Simulation summary

tetragonal ordered CoGa0.75Al0.25 (P4/mmm, no. 123) was studied in DFT-r2SCAN, where its reflectance (450 nm) equals 42 %, its reflectance (550 nm) equals 47 %, its reflectance (633 nm) equals 50 % and its reflectance (650 nm) equals 50 %.
tetragonal Zr4Ag5 (I4/mmm, no. 139) was studied in DFT-r2SCAN, where its reflectance (450 nm) equals 58 %, its reflectance (550 nm) equals 59 %, its reflectance (633 nm) equals 57 % and its reflectance (650 nm) equals 57 %.
Within DFT-r2SCAN, hexagonal Nb4ZnSnC2 (P-6m2, no. 187) is found to have a reflectance (450 nm) of 45 %, a reflectance (550 nm) of 48 %, a reflectance (633 nm) of 50 % and a reflectance (650 nm) of 51 %.
Within DFT-r2SCAN, monoclinic Zr2Ti2Co (C2/m, no. 12) is found to have a reflectance (450 nm) of 54 %, a reflectance (550 nm) of 56 %, a reflectance (633 nm) of 59 % and a reflectance (650 nm) of 59 %.
Within r2SCAN+rVV10, ZrTiSe4 (P2/m) is found to have a reflectance (450 nm) of 26 %, a reflectance (550 nm) of 39 %, a reflectance (633 nm) of 47 % and a reflectance (650 nm) of 47 %.
Within DFT-r2SCAN, tetragonal Ga6AlSn (P4/mmm, no. 123) is found to have a reflectance (450 nm) of 91 %, a reflectance (550 nm) of 91 %, a reflectance (633 nm) of 91 % and a reflectance (650 nm) of 91 %.
monoclinic Ca3Ag4Ga2 (C2/m, no. 12) was studied in DFT-r2SCAN, where its reflectance (450 nm) equals 71 %, its reflectance (550 nm) equals 68 %, its reflectance (633 nm) equals 66 % and its reflectance (650 nm) equals 65 %.
Within DFT-r2SCAN, Y6As2TeS3 (C2/m) is found to have a reflectance (450 nm) of 21 %, a reflectance (550 nm) of 17 %, a reflectance (633 nm) of 19 % and a reflectance (650 nm) of 26 %.
cubic HfCo4Pd (F-43m, no. 216) was studied in DFT-r2SCAN, where its reflectance (450 nm) equals 52 %, its reflectance (550 nm) equals 56 %, its reflectance (633 nm) equals 60 % and its reflectance (650 nm) equals 63 %.
orthorhombic Ti3Al5 (Pmmm, no. 47) was studied in DFT-r2SCAN, where its reflectance (450 nm) equals 50 %, its reflectance (550 nm) equals 53 %, its reflectance (633 nm) equals 55 % and its reflectance (650 nm) equals 55 %.
Within DFT-r2SCAN, orthorhombic MgRuB2 (Pnma, no. 62) is found to have a reflectance (450 nm) of 51 %, a reflectance (550 nm) of 50 %, a reflectance (633 nm) of 49 % and a reflectance (650 nm) of 50 %.
Within DFT-r2SCAN, orthorhombic CaCu (Pnma, no. 62) is found to have a reflectance (450 nm) of 53 %, a reflectance (550 nm) of 72 %, a reflectance (633 nm) of 69 % and a reflectance (650 nm) of 69 %.